Computed values

Within MACE-MPA-0 (machine-learned potential), Sr2RuZrO6 (strontium ruthenium zirconium oxide) (space group I4/m) is found to have a lowest optical phonon at the zone centre (negative if imaginary) of -44.49 cm⁻¹.
Within SevenNet-l3i5 (machine-learned potential), MgCdZnTe3 (magnesium cadmium zinc telluride) (space group P3m1) (+1% (0001) biaxial strain, out-of-plane dimension fixed) is found to have an energy relative to the unstrained cell of 1.707 meV/atom and a mean in-plane stress, positive in tension of 0.803 GPa.
Sn2HfTiO6 (tin hafnium titanium oxide) (space group Amm2) was studied in PW91, where its calculated band gap equals 2.10 eV.
Within HSE06@PBE, Ge4N4OS (space group Cm) is found to have a calculated smallest direct gap of 4.235 eV.
Within GGA-PBEsol, T1-phase NaNbO3 (biaxial ε∥ = -4.5%, (001) plane) is found to have an energy relative to the unstrained cell of 46.06 meV/atom and a mean in-plane stress, positive in tension of -14.90 GPa.
RuNi3Sn4 (space group R3) was studied in GGA-PBE, where its density of states within about 0.2 eV of the Fermi level equals 0.494 states/eV per atom.
Within DFT-LDA, TiMoSeS (space group P3m1) (+1.5% uniaxial strain parallel to [11-20]) is found to have a volume of 15.0 Å³ per atom.
Within GGA-PBEsol, PdNiSi2 (space group Pmn21) is found to have a volume of 13.3 Å³ per atom.